Calculated properties

crystal & space group & system & method & result \\
\hline
WNb$_{5}$Ta$_{4}$ & Amm2 & - & hybrid DFT (HSE06) & atomic volume 17.7 Å^3/atom \\
alpha-MoB$_{2}$ & P6/mmm & nitrogen at the boron position, x_N = 12.5% & DFT (PBEsol) & mean density of states in a window of roughly ±0.4 eV centred on E$_{F}$ 0.342 states/eV per atom \\